Computed values

According to DFT (r2SCAN), PtPd2W (space group P4mm) has a Bader volume averaged over W sites of 13.3 Å^3, a Bader volume averaged over Pd sites of 15.3 Å^3 and a Bader volume averaged over Pt sites of 16.6 Å^3.
At the DFT (r2SCAN) level, LiH3As2O7 (space group C2/m) shows a Bader volume averaged over Li sites of 3.2 Å^3, a Bader volume averaged over H sites of 1.7 Å^3, a Bader volume averaged over As sites of 6.7 Å^3 and a Bader volume averaged over O sites of 15.9 Å^3.
According to DFT (r2SCAN), AuNb3Ti6 (space group P21/m) has a Bader volume averaged over Ti sites of 13.0 Å^3, a Bader volume averaged over Nb sites of 23.1 Å^3 and a Bader volume averaged over Au sites of 26.5 Å^3.
According to r2SCAN+U+rVV10, PdMn2O6 (space group P-31m) has a Bader volume averaged over Mn sites of 6.9 Å^3, a Bader volume averaged over Pd sites of 11.2 Å^3 and a Bader volume averaged over O sites of 11.9 Å^3.
According to DFT (r2SCAN), Cr3MnTl3Se8 (space group R-3m) has a Bader volume averaged over Tl sites of 29.8 Å^3, a Bader volume averaged over Mn sites of 10.9 Å^3, a Bader volume averaged over Cr sites of 10.8 Å^3 and a Bader volume averaged over Se sites of 28.8 Å^3.
At the DFT (r2SCAN) level, Ir3Rh3Hf2 (space group Pmmm) shows a Bader volume averaged over Hf sites of 11.2 Å^3, a Bader volume averaged over Rh sites of 15.4 Å^3 and a Bader volume averaged over Ir sites of 17.5 Å^3.
At the r2SCAN+U level, PtNiAgO4 (space group Imma) shows a Bader volume averaged over Ag sites of 18.4 Å^3, a Bader volume averaged over Ni sites of 8.6 Å^3, a Bader volume averaged over Pt sites of 13.0 Å^3 and a Bader volume averaged over O sites of 10.9 Å^3.
According to DFT (r2SCAN), VCa2N3 (space group C2/c) has a Bader volume averaged over Ca sites of 12.6 Å^3, a Bader volume averaged over V sites of 7.8 Å^3 and a Bader volume averaged over N sites of 17.0 Å^3.
According to DFT (r2SCAN), CuPdTi4 (space group P4/mmm) has a Bader volume averaged over Ti sites of 13.0 Å^3, a Bader volume averaged over Pd sites of 20.8 Å^3 and a Bader volume averaged over Cu sites of 18.0 Å^3.
At the r2SCAN+rVV10 level, Pd2KSb2 (space group C2/m) shows a Bader volume averaged over K sites of 19.7 Å^3, a Bader volume averaged over Pd sites of 22.4 Å^3 and a Bader volume averaged over Sb sites of 28.7 Å^3.
At the DFT (r2SCAN) level, ThEu2H8 (space group Immm) shows a Bader volume averaged over Eu sites of 18.6 Å^3, a Bader volume averaged over Th sites of 20.2 Å^3 and a Bader volume averaged over H sites of 8.4 Å^3.
According to r2SCAN+rVV10, AgYbFr2Cl6 (space group Fm-3m) has a Bader volume averaged over Fr sites of 40.8 Å^3, a Bader volume averaged over Ag sites of 18.3 Å^3, a Bader volume averaged over Yb sites of 13.7 Å^3 and a Bader volume averaged over Cl sites of 30.5 Å^3.